crystal  symmetry  system  functional  result
LiCuAg<sub>2</sub>Cl<sub>4</sub>  I-42m, #121  -  r²SCAN  median of the energy distribution of optical transitions 8.654 eV; LiAg<sub>3</sub>Cl<sub>4</sub>–LiCu<sub>3</sub>Cl<sub>4</sub> mixing energy (I-42m endmembers as reference) 3.712 meV per atom
Ir2As2TeSe  P21  -  HSE  median of the energy distribution of optical transitions 4.785 eV; IrAsTe–IrAsSe mixing energy (P213 endmembers as reference) 28.74 meV per atom
YGa<sub>3</sub>Al<sub>2</sub>N<sub>6</sub>  P2, #3  -  HSE  median of the energy distribution of optical transitions 8.338 eV
Li<sub>4</sub>HfTi<sub>3</sub>Rh<sub>4</sub>Pb<sub>4</sub>  P-43m, #215  -  LAK  median of the energy distribution of optical transitions 2.647 eV; LiHfRhPb–LiTiRhPb mixing energy (F-43m endmembers as reference) 1.746 meV per atom
IrAsTe  P2<sub>1</sub>3, #198  -  r²SCAN  median of the energy distribution of optical transitions 3.736 eV
VSe2H  R3m  -  r2SCAN+rVV10  median of the energy distribution of optical transitions 3.418 eV
Li<sub>5</sub>CuO<sub>4</sub>  C2/m, #12  -  evGW@r2SCAN  median of the energy distribution of optical transitions 9.153 eV
CoAsP  P2<sub>1</sub>/c, #14  -  TPSS  median of the energy distribution of optical transitions 2.808 eV
In<sub>4</sub>HfSn<sub>2</sub>O<sub>12</sub>  P1, #1  -  HSE  median of the energy distribution of optical transitions 10.21 eV
CuAlBr4  C2  -  GW (G0W0@HSE06)  median of the energy distribution of optical transitions 10.39 eV
YBi<sub>2</sub>ScO<sub>6</sub>  P1, #1  -  LAK  median of the energy distribution of optical transitions 6.801 eV
CdBiAsO<sub>5</sub>  P-1, #2  -  HSE  median of the energy distribution of optical transitions 8.865 eV
CsSr<sub>2</sub>SbO<sub>5</sub>  Immm, #71  -  GW (G0W0@r2SCAN)  median of the energy distribution of optical transitions 11.58 eV
magnesium metagermanate ilmenite  -  -  LAK  median of the energy distribution of optical transitions 12.24 eV
YGe2TaO8  I-4m2  S substituting for O (site 1 of 2), 3.12% S  TM  median of the energy distribution of optical transitions 7.980 eV
InGaO<sub>3</sub>  P6<sub>1</sub>, #169  -  GGA-PBEsol  median of the energy distribution of optical transitions 7.967 eV